DFT results

At the PBEsol level, a palladium-for-copper substitution in Cu₃Sn (#194) (1 in 18) shows a density of states within about 0.4 eV of the Fermi energy of 0.284 states/eV per atom.

According to optPBE-vdW, a neutral niobium vacancy (site 5 of 5) in Nb₁₂Al₃Sn (#47) (32-atom cell) has a density of states within about 0.4 eV of the Fermi energy of 1.106 states/eV per atom.

At the r2SCAN+D3(BJ)-ATM+SOC level, Ta₅TiC₅Si (#8) shows a density of states within about 0.4 eV of the Fermi energy of 0.317 states/eV per atom.

At the MS-PBEl level, Ba₂SrAg (#62) shows a density of states within about 0.4 eV of the Fermi energy of 1.188 states/eV per atom.

At the r²SCAN level, a neutral Zn-on-Pd antisite in PdZn3 (I4/mmm) (36-atom cell) shows a density of states within about 0.4 eV of the Fermi energy of 0.194 states/eV per atom.

According to HSE06, a neutral indium vacancy (next to 3 S) in In₆Se₃S₂ (#12) (33-atom cell) (remark: doubtful) has a density of states within about 0.4 eV of the Fermi energy of 0.141 states/eV per atom.

At the AM05 level, CaZn₂AlSi (#119) shows a density of states within about 0.4 eV of the Fermi energy of 0.233 states/eV per atom.

According to BEEF-vdW, W₄Ag (#87) has a density of states within about 0.4 eV of the Fermi energy of 0.836 states/eV per atom.

According to r²SCAN, a cobalt-for-vanadium substitution in tetragonal MnV₂O₄ (#141) (1 in 8) (remark: not the ground state; doubtful: the cells may differ in a second way, such as a distortion that only some of them made, so their differences needn't come from the stated change) has a density of states within about 0.4 eV of the Fermi energy of 0.365 states/eV per atom.

At the HSE06 level, Nb₄AlC₃ MAX phase shows a density of states within about 0.4 eV of the Fermi energy of 0.252 states/eV per atom.

According to revTPSS, Sn3C5 (P-43m) has a density of states within about 0.4 eV of the Fermi energy of 0.310 states/eV per atom.

According to HSE06, a palladium-for-ruthenium substitution (next to 3 Ga, 5 Nb and 6 Ru) in Nb₃Ru₄Ga (#166) (6.25% Pd) has a density of states within about 0.4 eV of the Fermi energy of 0.455 states/eV per atom.

At the PBEsol level, Ta3Au2 (I4/mmm) (remark: doubtful: it relaxed to a cell whose proportions differ from the given one's by over 8%) shows a density of states within about 0.4 eV of the Fermi energy of 0.592 states/eV per atom, a VRH shear modulus G of 76.54 GPa, a Hill-averaged Young's modulus of 205.4 GPa, a C11 of 273.6 GPa, a C12 of 211.1 GPa and a C13 of 166.0 GPa.

According to PBEsol, Sr₃CaFePtO₈ (#38) has a density of states within about 0.4 eV of the Fermi energy of 0.260 states/eV per atom, a spin polarization near the Fermi level of -24.96 % and a largest local magnetic moment (spin contribution) of 2.931 μ_B.

At the PBEsol level, La₈P₄SeS₂ (#12) shows a density of states within about 0.4 eV of the Fermi energy of 0.587 states/eV per atom, a VRH shear modulus G of 39.36 GPa, a Hill-averaged Young's modulus of 99.80 GPa, a mixing energy relative to La₈P₄S₃ and La₈P₄Se₃ in the C2/m structure of -0.225 meV/atom, a ν_VRH of 0.268 and a longitudinal sound velocity v_l (polycrystalline) of 4.735 km s⁻¹.

According to HSE06, a neutral Ni-on-Au antisite in NiAu2Zn (P4/mmm) (32-atom cell) has a density of states within about 0.4 eV of the Fermi energy of 0.259 states/eV per atom.

At the r2SCAN+D3(BJ) level, Sc2Mo2BC2 (P1) shows a density of states within about 0.4 eV of the Fermi energy of 0.450 states/eV per atom.

At the PBEsol level, neutral palladium on the phosphorus site (4-fold site) in Ca₂Pt₂Pd₂P₃ (#119) (36-atom cell) (remark: doubtful: it relaxed to a cell whose proportions differ from the given one's by over 8%) shows a density of states within about 0.4 eV of the Fermi energy of 0.389 states/eV per atom.

At the TM level, PdNiTe (#62) shows a density of states within about 0.4 eV of the Fermi energy of 0.520 states/eV per atom.

At the MS2 level, a neutral ruthenium vacancy in Cr₂Ru (#227) (24-atom cell) shows a density of states within about 0.4 eV of the Fermi energy of 0.813 states/eV per atom.

According to r2SCAN-L, In substituting for Pd in SrRhPdP2 (I-4m2) (1 in 5) has a density of states within about 0.4 eV of the Fermi energy of 0.538 states/eV per atom.

At the r²SCAN level, a silicon-for-oxygen substitution (6-fold site) in SrRuO₃ (#140) (1 in 24) shows a density of states within about 0.4 eV of the Fermi energy of 0.270 states/eV per atom, a spin polarization near the Fermi level of -79.54 %, a M_tot per cell of 14.04 μ_B and a largest local magnetic moment (spin contribution) of 1.285 μ_B.

According to PBEsol, a neutral nitrogen interstitial defect in Mo₄AlGeC₂ (#187) (32-atom cell) has a density of states within about 0.4 eV of the Fermi energy of 0.553 states/eV per atom.

According to r2SCAN+SOC, Zr₅Co₂Ga (#140) has a density of states within about 0.4 eV of the Fermi energy of 0.997 states/eV per atom.